antipolar o-HfO2 (Pbca) with 6.25% Al cation substitution compensated by 1.56% vacancies on the O sublattice, -3% biaxial strain relative to the polar phase's (001) plane, lowest-energy orientation for this phase, one Hf30Al2O63 SQS cell by r2SCAN+rVV10 (remark: not checked against measurements) => calculated band gap (counting any defect levels) 4.14 eV
anatase (TiO2)_8 containing 3 substitutional Si at Ti positions, P2, one SQS, σij = 0 by HSE06 on r2SCAN+rVV10 geometries (remark: not checked against measurements) => calculated band gap 3.65 eV
ZrO2 in the tetragonal P42/nmc phase with 6.25% lanthanum and 6.25% niobium substitution on the cation sublattice, zero external stress, random alloy modelled by one Zr28La2Nb2O64 SQS by DFT (PBEsol) (remark: not checked against measurements) => calculated band gap (counting any defect levels) 3.29 eV
wurtzite ZnO with Be on 8.33% of the cation sites, (0001) film at +1% biaxial strain, one quasi-random Zn44Be4O48 cell by r2SCAN+rVV10 (remark: the same calculation in HSE06 missed its lab check) => calculated band gap (counting any defect levels) 1.47 eV
antipolar orthorhombic (Pbca) HfO2 doped with 3.12 cat.% Te, zero external stress, random alloy modelled by one Hf31TeO64 SQS by DFT-LDA (remark: not checked against measurements) => calculated band gap (counting any defect levels) 3.28 eV
h-BN-like GaN with 12.5% Ge and 4.17% compensating vacancies on the cation sublattice, constrained to be planar, zero external stress, random alloy modelled by one Ga40Ge6N48 SQS by r2SCAN meta-GGA (remark: the same calculation in HSE06 missed its lab check) => calculated band gap (counting any defect levels) 1.63 eV
AlN with 16.7% cation-site Sc doping in the layered-hexagonal (h-BN-type) phase, layers held planar, on a wurtzite-phase (0001) template at 0% epitaxial strain, single quasirandom Al40Sc8N48 supercell by DFT (PBEsol) (remark: the same calculation in HSE06 missed its lab check) => calculated band gap (counting any defect levels) 1.93 eV
tetragonal (P42/nmc) ZrO2 doped with 25 at.% Ge (cation basis), zero external stress, random alloy modelled by one Zr24Ge8O64 SQS by DFT-LDA (remark: not checked against measurements; the tetragonal cell is distorted, and is tetragonal only on average) => calculated band gap (counting any defect levels) 3.13 eV